Na2AcLuSe4 in P2/m | optB86b-vdW (remark: doubtful) | electron effective mass: 0.49 m_e
K2BiOF5 in I4mm, #107 | r²SCAN | electron effective mass: 0.99 m_e
LiNbIrTl in F-43m, #216 | r²SCAN | electron effective mass: 0.38 m_e
KInS2 in P3m1, #156 | MGGAC | electron effective mass: 0.28 m_e
Cs5HBr4 in I4/m, #87 | optPBE-vdW | electron effective mass: 0.64 m_e
Mg2CdZnS4 in I-42m, #121 | GGA-PBEsol | electron effective mass: 0.20 m_e
BAl3P3Sb in Amm2, #38 | GGA-PBEsol | electron effective mass: 0.33 m_e
LaYAg2Te4 in P21, #4 | r2SCAN+D3(BJ) | electron effective mass: 0.68 m_e